DFT results

Q: What does r2SCAN+rVV10 give for Br₆CdTc [#149]?
A: The total magnetic moment per atom is 0.0 μ_B/atom.

Q: What does r²SCAN give for O₁₄S₂Te₂Th₂ [#14]?
A: The total magnetic moment per atom is 0.0 μ_B/atom.

Q: What does r²SCAN give for ThCo2 [P6/mmm]?
A: The total magnetic moment per atom is 0.0 μ_B/atom.

Task: estimate the r²SCAN result for Cs2InSbBr6 [Fm-3m].
Answer: total magnetic moment per atom 0.0 μ_B/atom

Task: estimate the r2SCAN+rVV10 result for ClO₃RbU [#11].
Answer: total magnetic moment per atom 0.0 μ_B/atom

Q: What does r²SCAN give for LiPuO3 [P63/mmc]?
A: The total magnetic moment per atom is 0.0 μ_B/atom.

Q: What does HSEsol give for BeCl₄Li₂ [#121]?
A: The total magnetic moment per atom is 0.0 μ_B/atom.

Q: What does r²SCAN give for MnNiO₃ [#204]?
A: The total magnetic moment per atom is 0.5 μ_B/atom.
In experiments on MnNiO3 (R-3), the saturation moment per atom is 0.152 μB (0 K).

Task: estimate the r2SCAN+U result for CrSi2O6 [P42/mnm].
Answer: total magnetic moment per atom 0.2 μ_B/atom

Q: What does r2SCAN+U+rVV10 give for Mn₂O₃ [#60]?
A: The total magnetic moment per atom is 0.0 μ_B/atom.

Q: What does LDA give for LaPb₁₂Pt₄ [#204]?
A: The total magnetic moment per atom is 0.0 μ_B/atom.

Q: What does GGA-PBE give for Co₅Pt₁₁Sn₂ [#65]?
A: The total magnetic moment per atom is 0.3 μ_B/atom.